Simulation summary

Within r2SCAN meta-GGA, V<sub>4</sub>Mn<sub>3</sub>Fe (No. 47) is found to have a saturation magnetization of 0.16 T and a Fermi-level spin polarization of 5 %.

Within r2SCAN+rVV10, TlBe<sub>2</sub>NpCl<sub>8</sub> (No. 148) is found to have a saturation magnetization of 0.16 T.

Within r2SCAN+U, NiPtGeO<sub>6</sub> (No. 163) is found to have a saturation magnetization of 0.51 T and a Fermi-level spin polarization of -100 %.

VFe<sub>4</sub> (No. 87) was studied in r2SCAN meta-GGA, where its saturation magnetization equals 1.55 T and its Fermi-level spin polarization equals 9 %.

Within r2SCAN+U+rVV10, NH<sub>4</sub>Fe(HCO<sub>2</sub>)Cl<sub>2</sub> (No. 15) is found to have a saturation magnetization of 0.33 T.

ScTiP (No. 129) was studied in r2SCAN meta-GGA, where its saturation magnetization equals 0.10 T and its Fermi-level spin polarization equals -12 %.

Within r2SCAN meta-GGA, Rb<sub>2</sub>Y<sub>2</sub>BiO<sub>6</sub> (No. 12) is found to have a saturation magnetization of 0.056 T.

NbVSe<sub>4</sub> (No. 187) was studied in r2SCAN+rVV10, where its saturation magnetization equals 0.17 T and its Fermi-level spin polarization equals -40 %.

Within r2SCAN meta-GGA, FeNi8 (I4/mmm) is found to have a saturation magnetization of 1.05 T and a Fermi-level spin polarization of -58 %.

Li<sub>6</sub>Yb(BO<sub>3</sub>)<sub>3</sub> (No. 14) was studied in r2SCAN meta-GGA, where its saturation magnetization equals 0.063 T.

Within r2SCAN meta-GGA, Ag<sub>6</sub>CuF<sub>12</sub> (No. 148) is found to have a saturation magnetization of 0.043 T and a Fermi-level spin polarization of -100 %.

TaFe4In (F-43m) was studied in r2SCAN meta-GGA, where its saturation magnetization equals 1.13 T and its Fermi-level spin polarization equals 13 %.

iron distannide (No. 12) was studied in r2SCAN meta-GGA, where its saturation magnetization equals 0.42 T and its Fermi-level spin polarization equals -18 %.

Rh<sub>5</sub>Pt<sub>3</sub> (No. 123) was studied in r2SCAN meta-GGA, where its saturation magnetization equals 0.022 T and its Fermi-level spin polarization equals -6 %.

CeIn<sub>2</sub>GaI<sub>6</sub> (No. 146) was studied in r2SCAN+U, where its saturation magnetization equals 0.025 T.

Within r2SCAN meta-GGA, RbPdIrO<sub>6</sub> (No. 149) is found to have a saturation magnetization of 0.16 T and a Fermi-level spin polarization of 100 %.